Simulation summary

PET-OMat-S (machine-learned potential) run on B4Co2FePd (space group Pm) finished: lowest optical phonon at the zone centre (negative if imaginary) = 145.5 cm⁻¹
SevenNet-0 (machine-learned potential) run on Cd6S4SeTe (space group P3m1) finished: lowest optical phonon at the zone centre (negative if imaginary) = 20.03 cm⁻¹
DFT (PBEsol) run on Mg2O3Zn (space group C2/m), (001)-plane biaxial strain: -2% finished: lowest optical phonon at the zone centre (negative if imaginary) = 144.6 cm⁻¹, mean electronic relative permittivity = 3.736, long-wavelength refractive index (mean over directions) = 1.933
GFN1-xTB (tight binding) run on wurtzite InP, +4.5% uniaxial deformation along [0001], cell otherwise fixed finished: lowest optical phonon at the zone centre (negative if imaginary) = 53.11 cm⁻¹
DFT (PBEsol) run on NbSe2Te2Zr (space group P2/m) finished: lowest optical phonon at the zone centre (negative if imaginary) = 91.35 cm⁻¹
r2SCAN meta-GGA run on TaPtS4, sheet finished: lowest optical phonon at the zone centre (negative if imaginary) = -87.92 cm⁻¹
MACE-MPA-0 (machine-learned potential) run on Ni6CdAlC2 (space group P4/mmm) finished: lowest optical phonon at the zone centre (negative if imaginary) = 59.92 cm⁻¹
PET-OMat-S (machine-learned potential) run on Al2Ca (space group I4/mmm), with the lattice vectors of CaCd2 (remark: doubtful: it relaxed to a cell whose proportions differ from the given one's by over 8%) finished: lowest optical phonon at the zone centre (negative if imaginary) = 108.1 cm⁻¹
DFT (PBEsol) run on CCrNb (space group P3m1) finished: lowest optical phonon at the zone centre (negative if imaginary) = 218.3 cm⁻¹
PET-OMAD-S (machine-learned potential) run on Sn2SSe, sheet, +1.2% uniaxial strain along a shortest lattice vector finished: lowest optical phonon at the zone centre (negative if imaginary) = -65.83 cm⁻¹
DFT (PBEsol) run on Al2AsSb (space group P3m1), (0001)-plane biaxial strain: -1% finished: lowest optical phonon at the zone centre (negative if imaginary) = 33.30 cm⁻¹
DFT (PBEsol) run on Ge2SSe (space group R-3m) finished: lowest optical phonon at the zone centre (negative if imaginary) = -86.65 cm⁻¹